Computed values

C₅H₁₆N₂O₁₀P₂ (space group No. 2) (at 2 GPa) was studied in rVV10 (remark: doubtful), where its CBM effective mass equals 8.60 m_e. Within r2SCAN-L, Al₄InP₄Sb (space group No. 160) is found to have a CBM effective mass of 0.37 m_e. Within AK13, Sn₄GeSSe₉ (space group No. 8) is found to have a CBM effective mass of 0.67 m_e. MgBa₂N₆Si₆O₆ (space group No. 148) was studied in DFT-PBEsol, where its CBM effective mass equals 0.53 m_e.